Q: What does r2SCAN on r2SCAN+rVV10 geometries give for a surface Si atom (bonded to 3 Si, and to Cl of the adsorbate; 0.3 Å below the adsorbate-free surface's top heavy atom) beside reacted HCl (split into Cl (on Si) and H (on Si)) on clean Si(100)-p(2×2) surface with asymmetric dimers (coverage 0.85 per nm²) (remark: other products may be lower)?
A: The Q_Bader of Si (ground state) is 0.68 e and the Bader charge on Si in the core-hole state, including the charge of the hole is -0.52 e.

Task: estimate the r2SCAN on r2SCAN+rVV10 geometries result for a surface Si atom (bonded to 3 O, and to O of the adsorbate; 1.4 Å below the adsorbate-free surface's top heavy atom) beside the adsorbed product of the step OH* + CF3COOH → O2CCF3* + H2O on hydroxylated α-cristobalite SiO2(101) (single silanols, 4.9 OH/nm²) (coverage 0.61 per nm²) (remark: the product may have lower forms).
Answer: Q_Bader of Si (ground state) 3.23 e and Bader charge on Si in the core-hole state, including the charge of the hole 3.50 e

Task: estimate the r2SCAN on r2SCAN+rVV10 geometries result for a surface Si atom (bonded to 3 N, and to O of the adsorbate; 2.3 Å below the adsorbate-free surface's top heavy atom) beside reacted benzaldehyde (inserted into a surface Si-N bond) on NH2/NH-terminated a-Si3N4 (4.3 NH2 nm⁻², 4.3 NH nm⁻²) (coverage 0.86 per nm²) (remark: one small patch, and a learned potential made the glass; the surface is metastable, as it has a lower form; other products may be lower).
Answer: Q_Bader of Si (ground state) 3.12 e and Bader charge on Si in the core-hole state, including the charge of the hole 3.19 e

Task: estimate the DFT (r2SCAN) result for a complex of the carbon self-interstitial and hydrogen in an interstitial position in 4H-SiC [P63mc, no. 186] (4H polytype, charge -1, on the C site with 4 Si at 1.88 to 1.90 Å, atom: Si with 5 C at 1.84 to 1.94 Å, 1.8 Å from the defect).
Answer: QTAIM atomic charge of Si in the ground state 2.79 e and defect-induced change in the Bader charge on silicon 0.05 e